DFT results

Ba3In2N4 (space group Pnna) was studied in r2SCAN, where its clamped-ion dielectric permittivity ε(∞) equals 6.71, its lowest optical phonon frequency at Γ equals 20 cm⁻¹, its highest zone-centre vibrational frequency including the LO shift equals 540 cm⁻¹ and its average frequency of the IR-active modes equals 56 cm⁻¹.